Computed values

ZrAu4 (I4/m) / PET-OMAD-S (machine-learned potential) / V/N 17.5 Å³/atom
Rb2NaZrOF5 (I4mm) / HSE / calculated minimum direct band gap 6.867 eV
La2Pt2Hg (Immm) / MS-B86bl / near-Fermi-level density of states (DOS, window half-width ≈ 0.2 eV) 0.532 states/eV per atom
BiIn2SbTe6 (Cm) / optB88-vdW / near-Fermi-level density of states (DOS, window half-width ≈ 0.2 eV) 0.115 states/eV per atom
VSb2 (I4/mcm), -3% biaxial strain in the (110) plane / PET-OMat-S (machine-learned potential) / lowest zone-center optical phonon frequency (negative if imaginary) 92.07 cm^-1
ordered GaP0.25As0.25Sb0.5 (P3m1) / AM05 / V/N 25.0 Å³/atom
Cu4AlGaS6 (Cm), +2.4% biaxial strain in the (001) plane / GGA-PBEsol / V/N 18.3 Å³/atom
RbCsAuBi (Ama2) / SevenNet-0 (machine-learned potential) (remark: without LO-TO splitting) / top zone-centre optical mode 162 cm^-1
AcLaTl2S4 (P2/m) / HSE / calculated E_gap 2.82 eV
CaCuO2 (P4/mmm), uniaxial [100] strain of +2% / SevenNet-0 (machine-learned potential) / ΔE vs. the undeformed cell 2.645 meV per atom / applied uniaxial stress (σ > 0 for tension) 3.472 GPa
ZnPb3S3Se (R3m) / PET-MAD-S 1.6 (machine-learned potential) / V/N 24.8 Å³/atom
A15 Cr3Si / HSE / E_f 0.45 eV per atom; vs observed: formation enthalpy = -0.365 eV/atom (cubic)
Zn2Sn2AsBiSb2 (C2) / HISS / V/N 30.1 Å³/atom
Ga2AlAsSe2S (Cm) / PET-OMAD-S (machine-learned potential) / modulus of rigidity (Hill average) 22.71 GPa / Hill Young's modulus E_H 56.19 GPa / ω_max(Γ) of the simulation cell 484.6 cm^-1 / mixing enthalpy with respect to Cm Ga2AlAsSe3 and Cm Ga2AlAsS3 -6.495 meV per atom / Poisson's ratio (Voigt–Reuss–Hill average) 0.237 / longitudinal wave velocity of the polycrystalline aggregate 3.900 km/s
Cu2CdPbS2Se2 (C2) / GGA-PBEsol / near-Fermi-level density of states (DOS, window half-width ≈ 0.2 eV) 0.261 states/eV per atom
Al6P2AsSb3 (P3m1) / GGA-PBEsol / lowest zone-center optical phonon frequency (negative if imaginary) 34.29 cm^-1